Computed values

LaPdIn2 (space group Cmcm), (001) surface, 7.5 Å film by r2SCAN+D3(BJ)+SOC => work function 3.8 eV
Zr2Rh2Ag (space group P4/mbm), (100) surface, 3.7 Å film by PBEsol => work function 4.0 eV
(11-20)-oriented Y2Ga2Se surface (space group R-3m), 8.2-Å-thick slab by PBEsol => work function 3.8 eV
(10-10)-oriented Cs2BiF6 surface (space group P-3m1), 11.2-Å-thick slab by r2SCAN => work function 5.1 eV
(110)-oriented FeCu8 surface (space group I4/mmm), 10.7-Å-thick slab by optB88-vdW (remark: not the ground state) => work function 4.5 eV
(100)-oriented Ba3Pb5 surface (space group Cmcm), 11.1-Å-thick slab by PBEsol => work function 2.5 eV
(11-20)-oriented Mg2Ag3In surface (space group P-3m1), 9.4-Å-thick slab by PBEsol => work function 4.1 eV
(010)-oriented Bi3SbTe2 surface (space group C2/c), 13.9-Å-thick slab by HSE06 => work function 3.7 eV